MgAl2O4 spinel in Fd-3m by rev-vdW-DF2 => computed E_gap 5.29 eV
Th3P4-type La3S4 by HSEsol => modulus of elasticity in shear (isotropic) 31.6 GPa, Young's modulus (isotropic average) 84.9 GPa, orientation-averaged Poisson's ratio 0.344, stiffness matrix element C11 128 GPa, stiffness matrix element C12 72.0 GPa, stiffness matrix element C13 72.0 GPa